MnTe<sub>3</sub> (P2<sub>1</sub>/m) by rev-vdW-DF2 -> ⟨d⟩ from the Mn site to its 8 NNs 2.833 angstrom